Q: What does r2SCAN+rVV10 give for Pt3Bi4 [#12]?
A: The electronic density of states N(EF) with SO coupling is 0.45 per eV per atom.

Q: What does DFT-r2SCAN give for Nd3Ir [#62] (remark: 4f levels left out)?
A: The electronic density of states N(EF) with SO coupling is 0.92 per eV per atom.

Q: What does DFT-r2SCAN give for TiTa3S6 [#182]?
A: The electronic density of states N(EF) with SO coupling is 0.08 per eV per atom and the spin-orbit-corrected cohesive energy E_coh is 5.88 eV/atom.

Task: estimate the DFT-r2SCAN result for Mg2Pd4AuSb [#166].
Answer: electronic density of states N(EF) with SO coupling 0.36 per eV per atom

Q: What does r2SCAN+rVV10 give for CdBiSb [#12]?
A: The electronic density of states N(EF) with SO coupling is 0.40 per eV per atom.

Q: What does r2SCAN+rVV10 give for Bi3SnSe6 [#11]?
A: The electronic density of states N(EF) with SO coupling is 0.32 per eV per atom.

Task: estimate the r2SCAN+rVV10 result for Zr2CI2 [#164].
Answer: electronic density of states N(EF) with SO coupling 0.15 per eV per atom

Task: estimate the DFT-r2SCAN result for Ti2ReB2 [#127].
Answer: electronic density of states N(EF) with SO coupling 0.21 per eV per atom

Q: What does DFT-r2SCAN give for Pr3Mn4Sn4 [#71] (remark: 4f levels left out)?
A: The electronic density of states N(EF) with SO coupling is 0.53 per eV per atom.

Q: What does r2SCAN+rVV10 give for Rb3La2PaS6 [#12]?
A: The electronic density of states N(EF) with SO coupling is 0.58 per eV per atom.

Q: What does DFT-r2SCAN give for Sc8GeTe4Se3 [R-3m]?
A: The electronic density of states N(EF) with SO coupling is 0.53 per eV per atom.

Q: What does DFT-r2SCAN give for AgAu7Ga2Sb2 [#139]?
A: The electronic density of states N(EF) with SO coupling is 0.38 per eV per atom.